First-principles data

We ran r²SCAN+rVV10 on the reaction HfI4 → HfI3* + I* at a full inhibitor layer of acetylacetone (enol) (bound by Hacac → C5H7O2* + ½ H2; 2.7 per nm²), less one molecule per cell, on bare W(110) (1.48 nm² cell) and found that its TS bond length of the reacting Hf–I pair is 4.15 Å, its TS bond length of the reacting Hf–W pair is 3.00 Å and its TS bond length of the reacting I–W pair is 3.10 Å.

When the reaction HfI4 → HfI3* + I* at a full inhibitor layer of pyridine (bound by pyridine → C5H4N* + ½ H2; 4.7 per nm²) on bare Cu(111) (1.48 nm² cell) is calculated with r²SCAN+rVV10 (remark: the inhibitors move aside, over an unknown barrier), the TS bond length of the reacting Hf–I pair is 3.63 Å and the TS bond length of the reacting I–Cu pair is 3.04 Å.